monoclinic TaNbN (tantalum niobium nitride) (Cm), biaxially strained by +3% in the (001) plane by GGA-PBEsol => d_max from Nb to its first coordination shell 2.181 Å, out-of-plane strain ε⊥ for the (001) orientation -2.431 %
orthorhombic Al2PAs (Pmn2_1) by GGA-PBEsol (remark: doubtful) => hole conductivity effective mass (directional harmonic mean) 0.447 m₀
rock-salt InP (Fm-3m), in the InAs lattice by GGA-PBEsol => mean NN distance 2.828 Å, P-site bond length averaged over the 6 nearest neighbours 2.828 Å
tetragonal ZrNbCN (P4/mmm), biaxially strained by +3.6% in the (001) plane by r2SCAN meta-GGA => computed VBM–CBM gap 0.00 eV